compound, symmetry, theory, result
NbSiSe3, "R-3, no. 148", r2SCAN+rVV10, density 5.15 g/cm³; energy above competing phases 131 meV/atom; cohesive energy 4.59 eV/atom
Bi2Ni6O9, "P-3, no. 147", r2SCAN+U, density 6.62 g/cm³; energy above competing phases 122 meV/atom